C on O's site next to Ti on Hf's site in HfO2 [Pca21] (charge -1, spin 1/2, on the O site with 3 Hf at a mean 2.10 Å, about C1 symmetry, nucleus: Hf with 6 O at 2.03 to 2.29 Å and 1 C at 2.25 Å, 2.25 Å from the atom with the most spin) was studied in r2SCAN on HSE06 geometries (remark: this charge is never the stable one; the electron may be partly the host's own), where its site spin magnetisation (Voronoi-cell integration) equals 0.007 electrons.
The Sn_Zr defect in monoclinic ZrO2 (charge -1, spin 1/2, about C1 symmetry, nucleus: Sn with 6 O at 2.07 to 2.37 Å, part of the defect and with the most spin) was studied in PBEsol on HSE06 geometries (remark: this charge is never the stable one), where its site spin magnetisation (Voronoi-cell integration) equals 0.335 electrons.
The Hg_Si defect in zincblende SiGe (an ordered alloy, charge +1, spin 3/2, about Td symmetry, nucleus: Si with 4 Ge at 2.40 Å, 7.87 Å from the atom with the most spin, mean of 12 alike) was studied in DD-PBE0 on HSE06 geometries (remark: the ground state is unsure; probably depends on the cell's size; sensitive to the k-mesh), where its site spin magnetisation (Voronoi-cell integration) equals 0.017 electrons.
Fe on Ga's site next to P on N's site in wurtzite GaN [P63mc] (charge 0, spin 5/2, about C3v symmetry, nucleus: Fe with 3 N at 1.95 Å and 1 P at 2.25 Å, part of the defect and with the most spin) was studied in DD-PBE0 on HSE06 geometries, where its site spin magnetisation (Voronoi-cell integration) equals 3.941 electrons.
Within DD-PBE0 on HSE06 geometries, the Ru_Ge defect in Ge (at the measured lattice, charge -1, spin 1/2, about C3v symmetry, nucleus: Ge with 4 Ge at 2.44 to 2.45 Å, 10.16 Å from the atom with the most spin, mean of 3 alike) (remark: sensitive to the k-mesh) is found to have a site spin magnetisation (Voronoi-cell integration) of 0.009 electrons.
Nb on Sn's site next to Zn on Sn's site in rutile SnO2 [P42/mnm] (charge 0, spin 1/2, about Cs symmetry, nucleus: Sn with 6 O at 2.05 to 2.07 Å, 4.8 Å from the atom with the most spin, mean of 2 alike) was studied in PBEsol on HSE06 geometries, where its site spin magnetisation (Voronoi-cell integration) equals -0.001 electrons.
Within HSE06, the (F_i–S_Si) defect complex in Si (charge 0, spin 1/2, about Cs symmetry, nucleus: Si with 1 S at 2.31 Å and 3 Si at 2.33 to 2.36 Å, with the most spin, mean of 2 alike) (remark: probably depends on the cell's size; sensitive to the k-mesh) is found to have a site spin magnetisation (Voronoi-cell integration) of 0.067 electrons, a site-projected net spin of s character (PAW sphere) of 0.001 electrons, a l = 1 component of the spin population in the atom's PAW sphere of 0.019 electrons and a d-projected spin magnetization within the atom's PAW sphere of 0.001 electrons.
F on O's site next to Si on Hf's site in HfSiO4 [I41/amd] (charge 0, spin 1/2, about C1 symmetry, nucleus: Si with 3 O at 1.70 to 1.75 Å, part of the defect and with the most spin) was studied in DD-PBE0 on HSE06 geometries, where its site spin magnetisation (Voronoi-cell integration) equals 0.626 electrons.
Within r2SCAN on HSE06 geometries, the (H_i–Al_La) defect complex in hexagonal La2O3 [P-3m1, No. 164] (charge 0, spin 1/2, about C1 symmetry, nucleus: La with 7 O at 2.33 to 2.75 Å, 3.86 Å from the atom with the most spin) (remark: this charge is never the stable one; the cell is far too small for this state) is found to have a site spin magnetisation (Voronoi-cell integration) of 0.007 electrons.
Within DD-PBE0 on HSE06 geometries, Sc on Hf's site next to Y on Zr's site in HfZrO4 [Pc] (polar orthorhombic phase, Hf and Zr in alternate (001) planes, charge -1, spin 1/2, about C1 symmetry, nucleus: Y with 8 O at 2.15 to 3.07 Å, part of the defect, 2.37 Å from the atom with the most spin) (remark: this charge is never the stable one) is found to have a site spin magnetisation (Voronoi-cell integration) of -0.003 electrons.
Within HSE06, Cl on C's site next to interstitial F in 4H-SiC [P63mc] (4H polytype, charge +1, spin 1/2, on the hexagonal site of C, about C1 symmetry, nucleus: Si with 4 C at 1.87 to 1.91 Å, 3.13 Å from the atom with the most spin) is found to have a site spin magnetisation (Voronoi-cell integration) of 0.018 electrons, a site-projected net spin of s character (PAW sphere) of 0.003 electrons, a l = 1 component of the spin population in the atom's PAW sphere of 0.005 electrons and a d-projected spin magnetization within the atom's PAW sphere of 0.001 electrons.
Within PBEsol on HSE06 geometries, the Pd_Ga defect in GaP (charge 0, spin 3/2, about Td symmetry, nucleus: P with 4 Ga at 2.36 to 2.37 Å, 5.94 Å from the atom with the most spin, mean of 12 alike) (remark: the ground state is unsure) is found to have a site spin magnetisation (Voronoi-cell integration) of 0.034 electrons.
The (Zr_Al–S_N) defect complex in AlN (charge 0, spin 1, about C3v symmetry, nucleus: Al with 4 N at 1.83 to 1.91 Å, 3.2 Å from the atom with the most spin, mean of 6 alike) was studied in r2SCAN on HSE06 geometries, where its site spin magnetisation (Voronoi-cell integration) equals 0.022 electrons.
The (La_Al–Ge_Al) defect complex in α-Al2O3 (charge +2, spin 1/2, about C1 symmetry, nucleus: La with 11 O at 2.13 to 3.04 Å, part of the defect, 4.13 Å from the atom with the most spin) was studied in DD-PBE0 on HSE06 geometries, where its site spin magnetisation (Voronoi-cell integration) equals 0.026 electrons.
The Mo_Ti defect in rutile (TiO2) (charge +1, spin 1/2, about Cs symmetry, nucleus: Ti with 6 O at 1.93 to 2.01 Å, 3.61 Å from the atom with the most spin, mean of 2 alike) was studied in HSE06 (remark: its structure isn't quite that of the measured centre), where its site spin magnetisation (Voronoi-cell integration) equals 0.011 electrons, its site-projected net spin of s character (PAW sphere) equals 0.001 electrons, its l = 1 component of the spin population in the atom's PAW sphere equals 0.001 electrons and its d-projected spin magnetization within the atom's PAW sphere equals 0.011 electrons.
Within HSE06, the (Zr_Y–Al_Y) defect complex in C-type Y2O3 (charge 0, spin 1/2, on the Y site with 6 O at a mean 2.28 Å and the Y site with 6 O at a mean 2.28 Å, about C1 symmetry, nucleus: Y with 6 O at 2.24 to 2.42 Å, with the most spin) is found to have a site spin magnetisation (Voronoi-cell integration) of 0.199 electrons, a site-projected net spin of s character (PAW sphere) of 0.011 electrons, a l = 1 component of the spin population in the atom's PAW sphere of 0.033 electrons, a d-projected spin magnetization within the atom's PAW sphere of 0.082 electrons and a f-projected spin magnetization within the atom's PAW sphere of 0.004 electrons.
The Se_C defect in C [Fd-3m, No. 227] (charge +1, spin 1/2, about Cs symmetry, nucleus: C with 3 C at 1.52 to 1.53 Å and 1 Se at 1.84 Å, 1.84 Å from the atom with the most spin) was studied in r2SCAN on HSE06 geometries, where its site spin magnetisation (Voronoi-cell integration) equals 0.024 electrons.
Within PBEsol on HSE06 geometries, the (V_As–Sn_Ga) defect complex in GaAs (charge +1, spin 1/2, about Cs symmetry, nucleus: Ga with 3 As at 2.48 to 2.50 Å, with the most spin) (remark: this charge is never the stable one) is found to have a site spin magnetisation (Voronoi-cell integration) of 0.316 electrons.
The (Hf_Si–Hf_Si) defect complex in β-Si3N4 [P6_3/m, No. 176] (charge -1, spin 1/2, about C1 symmetry, nucleus: Si with 4 N at 1.67 to 1.77 Å, 3.07 Å from the atom with the most spin) was studied in r2SCAN on HSE06 geometries, where its site spin magnetisation (Voronoi-cell integration) equals 0.009 electrons.